1. CaCuBi (#216), (110) facet, 11.6 Å thin film: SOGGA (remark: doubtful: it includes the strain energy of another functional's geometry) surface energy σ 0.88 J/m²
2. CoNi₂Au₃Sn₆ (#12), (100) facet, 6.3 Å thin film: HSE03 (remark: doubtful: it includes the strain energy of another functional's geometry) surface energy σ 1.13 J/m²
3. Hf₂VC₃ (#139), (110) facet, 6.7 Å thin film: PBEsol surface energy σ 1.53 J/m²
4. Co3Ga2Ge2 (Immm), (100) surface, 7.8 Å film: PBEsol surface energy σ 1.38 J/m²
5. MgC₂ (magnesium dicarbide) (#136), (100) facet, 3.9 Å thin film: r2SCAN surface energy σ 1.10 J/m²
6. ZrNiGa (#189), (10-10) facet, 17.7 Å thin film: HSE06 (remark: doubtful: it includes the strain energy of another functional's geometry) surface energy σ 2.28 J/m²
7. Ru₂CoCuAl₂ (#123), (110) facet, 8.2 Å thin film: SevenNet-0 (machine-learned potential) surface energy σ 2.15 J/m²
8. ScPtNiGa (P63mc), (10-10) surface, 10.8 Å film: r2SCAN surface energy σ 1.99 J/m²
9. TaNb₂Co₉ (#166), (0001) facet, 6.2 Å thin film: MACE-MPA-0 (machine-learned potential) surface energy σ 2.25 J/m²
10. Sc3CAs (Cmcm), (100) surface, 5.3 Å film: PET-OMat-S (machine-learned potential) (remark: doubtful: the cell isn't fully relaxed) surface energy σ 1.53 J/m²
11. KMnTe₂ (#119), (100) facet, 4.3 Å thin film: r2SCAN surface energy σ 0.35 J/m²
12. ordered PbS₀.₅Te₀.₅ (#160), (11-20) facet, 12.8 Å thin film: LDA (remark: doubtful: it includes the strain energy of another functional's geometry) surface energy σ 0.37 J/m²